First-principles data

| Compound | Space group | Method | Onset of direct absorption at 1 per μm [eV] | Computed onset above band gap [eV] | Onset of direct absorption at 10 per μm [eV] | Direct absorption at 589 nm [per μm] | Efficiency of an ideal solar cell 0.5 μm thick by direct absorption [%] |
|---|---|---|---|---|---|---|---|
| H3OCl | No. 160 | r2SCAN+rVV10 shifted to the HSE06 gap | 6.91 | 0.09 | 7.75 | 0.00 | 0.0 |
| SrBa2TeO6 | No. 12 | r2SCAN shifted to the HSE06 gap | 5.90 | 0.62 | 6.45 | 0.00 | 0.0 |
| AlPbNaF6 | No. 163 | r2SCAN shifted to the HSE06 gap | 6.73 | 0.04 | 7.22 | 0.00 | 0.0 |
| CeBrCl2 | P21/m | r2SCAN+U shifted to the HSE06 gap | 4.66 | 0.04 | 6.46 | 0.00 | 0.0 |
| C4H14Cl2N2Pd | P21/c | r2SCAN+rVV10 shifted to the HSE06 gap | 4.20 | 0.02 | 5.50 | 0.00 | 0.0 |
| NpScBiO6 | No. 163 | r2SCAN shifted to the HSE06 gap | 2.95 | 0.12 | 3.54 | 0.00 | 4.9 |
| BeTlKBr4 | No. 11 | r2SCAN shifted to the HSE06 gap+SOC | 4.68 | 0.05 | 4.75 | 0.00 | 0.0 |
| Co5ZnBa6Si6O24 | No. 1 | r2SCAN+U shifted to the HSE06 gap | 4.70 | 0.27 | 6.18 | 0.00 | 0.0 |